First-principles data

Compound; Space group; Case; Functional; Remark; Result
antifluorite Li2S; -; -; HSE06; -; calculated band gap Eg 4.34 eV
ScFe2Si2; Pbcm; -; PBEsol+DMFT at 600 K with a fixed double counting, paramagnetic; -; "DMFT spectral gap in the paramagnetic state 0.0 eV; DMFT mass enhancement 2.57; Sommerfeld parameter γ per f.u. in dynamical mean-field theory (DMFT) 42.3 mJ/(mol K²); maximum instantaneous local moment along a single axis (DMFT) 1.94 μ_B; maximum persistent local magnetic moment along one axis in the paramagnetic state (DMFT) 1.02 μ_B"
KCu4P2; R-3m; no spin; r2SCAN; -; "volumetric mass density 5.10 g cm⁻³; E_coh per atom 3.58 eV atom⁻¹; DOS at the Fermi level 0.228 per eV per atom"
CaB2C6; Fmm2; -; r2SCAN; -; "volumetric mass density 2.17 g cm⁻³; formation energy ΔEcp relative to the most competing phases 42 meV atom⁻¹; E_coh per atom 6.89 eV atom⁻¹"
LaNi5P3; Cmcm; -; r2SCAN; -; ΔEf -0.86 eV atom⁻¹
Sc3Bi2Te; C2/m; -; r²SCAN+rVV10; -; "ratio of the DOS at EF to the average DOS on the emptier side 2.16; emptier-side mean DOS ⟨N(E)⟩ 0.18 per eV per atom"
Ba3SiO5; I4/mcm; -; the RPA on formation and cohesion (on r²SCAN's orbitals); -; "atomisation energy per atom within the random phase approximation (RPA) 5.65 eV atom⁻¹; RPA formation energy -3.19 eV atom⁻¹"
Zr3Ti2Si3; P63/mcm; -; the RPA on formation and cohesion (on r²SCAN's orbitals); from hcp Zr and hcp Ti; RPA formation energy -0.85 eV atom⁻¹
Sr2ZnGeSi2; P63/mmc; (11-20) surface; r2SCAN; -; surface energy per unit area 0.72 J m-2
HfMoAl; Amm2; -; r2SCAN; -; atomic volume 17.5 Å^3/atom
NaCaBe2(BO3)2F; Cc; -; HSE06; -; calculated smallest direct band-gap energy Eg,dir 7.31 eV
AgZnAl; P21/m; -; derived from VASP (r²SCAN) and from the RPA on formation and cohesion (on r²SCAN's orbitals); -; abs(ΔEf(RPA) − ΔEf(DFT)) 0.018 eV atom⁻¹